DFT results

Compound	Space group	Case	Method	Maximum first-shell S–neighbour separation r_max [Å]	Mean lateral strain ε_lat [%]
α-SnS	Pnma	-0.75% uniaxial strain along [010]	HSE	2.638	0.382